When tetragonal HfPbSi$_{2}$O$_{8}$ (I-4m2, tetragonal) is calculated with r2SCAN, the conduction-band effective mass is 0.38 m0.
We ran PBEsol on tetragonal ordered Cs$_{0.5}$Rb$_{0.5}$LiTe (P4mm, tetragonal) and found that its conduction-band effective mass is 0.24 m0.
We ran PBEsol on tetragonal PoGa$_{2}$S$_{4}$ (I4/m, tetragonal) and found that its conduction-band effective mass is 0.31 m0.
We ran r2SCAN on BiTaSe4 (I41/a) and found that its conduction-band effective mass is 0.49 m0.
We ran PBEsol on InAlGa2S6 (Cm) and found that its conduction-band effective mass is 0.17 m0.
We ran PBEsol on Ba3SrAsSbBr2 (Pm) (remark: doubtful) and found that its conduction-band effective mass is 0.40 m0.
We ran mTASK on tetragonal NaHgBiS$_{4}$ (I-4, tetragonal) and found that its conduction-band effective mass is 1.24 m0.
We ran r2SCAN on cubic Rb$_{2}$AuCl (Fm-3m, cubic) and found that its conduction-band effective mass is 0.56 m0.
We ran r2SCAN on hexagonal SrPdO$_{3}$ (P6$_{3}$mc, hexagonal) and found that its conduction-band effective mass is 1.74 m0.
We ran PBEsol+D3 on tetragonal Na$_{2}$AuH$_{5}$ (I4mm, tetragonal) and found that its conduction-band effective mass is 0.45 m0.
When cubic Na$_{2}$AuCl (Fm-3m, cubic) is calculated with r2SCAN, the conduction-band effective mass is 0.31 m0.
When KIrS2 (R3m) is calculated with MS0, the conduction-band effective mass is 0.45 m0.
We ran PBEsol on tetragonal Na$_{2}$RaSiS$_{4}$ (I-42m, tetragonal) and found that its conduction-band effective mass is 0.48 m0.
We ran r2SCAN on trigonal Mg$_{2}$Zn$_{4}$SeS$_{4}$Te (P3, trigonal) and found that its conduction-band effective mass is 0.19 m0.
When CdGaAlSeS2Te (P1) is calculated with PBEsol, the conduction-band effective mass is 0.19 m0.
We ran MGGAC on ZnHgIn2F10 (P-1) and found that its conduction-band effective mass is 0.49 m0.